1. orthorhombic Ag2ZnTiS2Te2 (space group Fmm2): DFT-PBEsol atomic volume 25 Å³ per atom
2. ZrNbCN (space group P4/mmm): DFT-PBEsol atomic volume 11 Å³ per atom
3. hexagonal YTlSSe (space group P-6m2), uniaxial strain ∥ [0001]: -2.4%: PET-MAD-S 1.6 (machine-learned potential) atomic volume 27 Å³ per atom
4. hexagonal MoN2 (molybdenum dinitride) (space group P6_3/mmc), uniaxial strain ∥ [11-20]: +1.2%: DFT-r2SCAN atomic volume 10 Å³ per atom
5. hexagonal HfSe (space group P-6m2): HSE12 atomic volume 19 Å³ per atom
6. monoclinic Ba2HgS2Br2 (space group C2/m): SevenNet-0 (machine-learned potential) atomic volume 42 Å³ per atom
7. tetragonal Ti4TaC4 (space group I4/m): DFT-HSE06 atomic volume 11 Å³ per atom
8. rhombohedral Ga4PAsSb2 (space group R3m), at 1.5 GPa: SevenNet-l3i5 (machine-learned potential) atomic volume 25 Å³ per atom